| Compound | Symmetry | Functional | Remark | ΔE_f [eV per atom] |
|---|---|---|---|---|
| MgPbO2 | No. 99 | revTPSS | doubtful: it includes the strain energy of another functional's geometry | -1.72 |